DFT results

When MoTa₂Si₂ (P4/mbm) is calculated with r²SCAN, the states at the Fermi level per eV per atom of its element (Ta 5d) is 0.65, the states at the Fermi level per eV per atom of its element (Mo 4d) is 0.94 and the states at the Fermi level per eV per atom of its element (Si 3p) is 0.069.
We ran r²SCAN on Pd₂Rh₇La₃ (R3̄m) and found that its states at the Fermi level per eV per atom of its element (La 5d) is 0.27, its states at the Fermi level per eV per atom of its element (La 4f) is 0.052, its states at the Fermi level per eV per atom of its element (Rh 4d) is 0.94 and its states at the Fermi level per eV per atom of its element (Pd 4d) is 0.45.
When Au₃La₂Ca (P4/mmm) is calculated with r²SCAN, the states at the Fermi level per eV per atom of its element (Ca 3d) is 0.37, the states at the Fermi level per eV per atom of its element (La 5d) is 0.97, the states at the Fermi level per eV per atom of its element (La 4f) is 0.13 and the states at the Fermi level per eV per atom of its element (Au 5d) is 0.093.
When Zn₂CuSr₂ (C2/m) is calculated with r²SCAN, the states at the Fermi level per eV per atom of its element (Sr 4d) is 0.68, the states at the Fermi level per eV per atom of its element (Cu 3d) is 0.058 and the states at the Fermi level per eV per atom of its element (Zn 3d) is 0.005.
When SnIn₂Ir₂RuY₃ (Amm2) is calculated with r²SCAN, the states at the Fermi level per eV per atom of its element (Sn 5p) is 0.50.
When Nb₄PdCo₂Se₁₂ (C2/m) is calculated with r²SCAN+rVV10, the states at the Fermi level per eV per atom of its element (Co 3d) is 0.078, the states at the Fermi level per eV per atom of its element (Pd 4d) is 0.14, the states at the Fermi level per eV per atom of its element (Nb 4d) is 0.21 and the states at the Fermi level per eV per atom of its element (Se 4p) is 0.063.
When ZnPtZrSc (Pmmm) is calculated with r²SCAN, the states at the Fermi level per eV per atom of its element (Sc 3d) is 0.69, the states at the Fermi level per eV per atom of its element (Zr 4d) is 0.84, the states at the Fermi level per eV per atom of its element (Pt 5d) is 0.27 and the states at the Fermi level per eV per atom of its element (Zn 3d) is 0.008.
When Ti₆CN (C2/m) is calculated with r²SCAN, the states at the Fermi level per eV per atom of its element (Ti 3d) is 0.80, the states at the Fermi level per eV per atom of its element (C 2p) is 0.079 and the states at the Fermi level per eV per atom of its element (N 2p) is 0.047.
We ran r²SCAN+U+rVV10 on CrFr₂I₄ (I4/mmm) and found that its states at the Fermi level per eV per atom of its element (Cr 3d) is 0.43 and its states at the Fermi level per eV per atom of its element (I 5p) is 0.066.
When Y3P2S (P-3m1) is calculated with r²SCAN, the states at the Fermi level per eV per atom of its element (Y 4d) is 0.36, the states at the Fermi level per eV per atom of its element (P 3p) is 0.064 and the states at the Fermi level per eV per atom of its element (S 3p) is 0.047.
When La2Co3IrP4 (P-4m2) is calculated with r²SCAN, the states at the Fermi level per eV per atom of its element (La 5d) is 0.43, the states at the Fermi level per eV per atom of its element (La 4f) is 0.082, the states at the Fermi level per eV per atom of its element (Co 3d) is 0.62, the states at the Fermi level per eV per atom of its element (Ir 5d) is 0.49 and the states at the Fermi level per eV per atom of its element (P 3p) is 0.23.
We ran r²SCAN on Rh₂LaGe (Cmcm) and found that its states at the Fermi level per eV per atom of its element (La 5d) is 0.37, its states at the Fermi level per eV per atom of its element (La 4f) is 0.052, its states at the Fermi level per eV per atom of its element (Rh 4d) is 0.39, its states at the Fermi level per eV per atom of its element (Ge 4s) is 0.062 and its states at the Fermi level per eV per atom of its element (Ge 4p) is 0.23.
When Ir₄MgLa (F4̄3m) is calculated with r²SCAN, the states at the Fermi level per eV per atom of its element (La 5d) is 0.55, the states at the Fermi level per eV per atom of its element (La 4f) is 0.076 and the states at the Fermi level per eV per atom of its element (Ir 5d) is 1.43.
When Zn₆NiCo (I4/mmm) is calculated with r²SCAN, the states at the Fermi level per eV per atom of its element (Co 3d) is 0.54, the states at the Fermi level per eV per atom of its element (Ni 3d) is 0.35 and the states at the Fermi level per eV per atom of its element (Zn 3d) is 0.008.
When Ni₂CoCr (I4̄m2) is calculated with r²SCAN, the states at the Fermi level per eV per atom of its element (Cr 3d) is 0.83, the states at the Fermi level per eV per atom of its element (Co 3d) is 1.13 and the states at the Fermi level per eV per atom of its element (Ni 3d) is 0.81.
When Hf2MoRu (P4/mmm) is calculated with r²SCAN, the states at the Fermi level per eV per atom of its element (Hf 5d) is 0.46, the states at the Fermi level per eV per atom of its element (Mo 4d) is 1.18 and the states at the Fermi level per eV per atom of its element (Ru 4d) is 0.37.